First-principles data

Q: What does HSE06 give for Ta2Ir2GaAs (I-42d)?
A: The calculated E$_g$ (direct) is 1.43 eV, the calculated band gap with SOC is 1.39 eV, the theoretical density is 13.86 g/cm^3 and the E$_{hull}$ (compound itself excluded from the hull) is -10 meV atom⁻¹.

Q: What does r2SCAN+DMFT at 600 K with a fixed double counting, paramagnetic, with an assumed rate for phonons give for Mo$_2$MnB$_2$ (P4/mbm) (double counting: fixed, bands: r2scan, kelvin: 600)?
A: The ρ(T = 600 K) calculated within DMFT is 87 μΩ-cm and the S(600 K) from paramagnetic DMFT is -4 uV/K.

Q: What does r2SCAN give for Hg$_3$Zn$_3$Se$_2$S$_4$ (P$\bar{4}$m2)?
A: The theoretical density is 6.34 g/cm^3, the E$_{hull}$ (compound itself excluded from the hull) is 60 meV atom⁻¹ and the cohesive energy of the solid is 2.45 eV per atom.

Task: estimate the PBEsol, from the optical spectrum result for RhPdAl$_2$ (Fm$\bar{3}$m) (wavelength: 633, thickness: 10).
Answer: Drude plasma frequency 6.71 eV